Calculated properties

We ran LDA on 2H-gallium phosphide and found that its compression modulus is 90 GPa. Experimentally, GaP (zincblende, F-43m) has a bulk modulus of 88.7 GPa. We ran MACE-MPA-0 (machine-learned potential) on Fe4CSi3 (R3) and found that its compression modulus is 165 GPa.